First-principles data

Task: estimate the DFT-PBE result for D0a TaNi3.
Answer: electronic density of states near the Fermi level (within about 0.2 eV) 0.631 states/eV per atom

Task: estimate the DFT-PBEsol result for a sheet of Bi3SbSeTe5 (remark: doubtful).
Answer: ionization energy 5.41 eV